First-principles data

According to r²SCAN, a sheet of hafnium molybdenum selenide HfMoSe₄ has a WF of 5.9 eV.
At the LDA level, a sheet of ReTe₂ (rhenium ditelluride) shows a WF of 3.9 eV.
According to PBE, a sheet of V₂CO₂ has a WF of 6.7 eV.
At the PBE level, a sheet of titanium tin selenide TiSnSe₄ shows a WF of 5.8 eV.
According to PBE, a sheet of titanium vanadium oxide TiVO₄ (+0.75% uniaxial strain in its plane, at right angles to a shortest lattice vector) has a WF of 6.3 eV.
According to LDA, a sheet of molybdenum rhenium sulfide MoReS₄ (-1.5% biaxial strain in its plane) has a WF of 4.6 eV.
At the LDA level, a sheet of VWSe4 (remark: doubtful) shows a WF of 5.5 eV.
According to PBEsol, a sheet of HfMoN₂Cl₂ (remark: doubtful) has a WF of 4.8 eV.
According to PBE, a sheet of scandium niobium selenide ScNbSe₆ (remark: doubtful) has a WF of 5.6 eV.
According to r²SCAN+D3(BJ), a sheet of NbPt₂Se₃S₃ (remark: doubtful) has a WF of 5.5 eV.
At the LDA level, a sheet of iron nickel oxide FeNiO₄ shows a WF of 7.7 eV.
According to PBEsol, a sheet of molybdenum vanadium sulfide MoVS₄ (+1% uniaxial strain in its plane, at right angles to a shortest lattice vector) has a WF of 6.0 eV.
According to LDA, a sheet of Ti₄S₄Te₃Se has a WF of 5.0 eV.
According to PBEsol, a sheet of TiSSe has a WF of 5.5 eV.
At the LDA level, a sheet of CuO (cupric oxide) shows a WF of 5.3 eV.
According to vdW-DF-cx, a sheet of SnGeBi₄Se₈ (remark: doubtful) has a WF of 5.7 eV.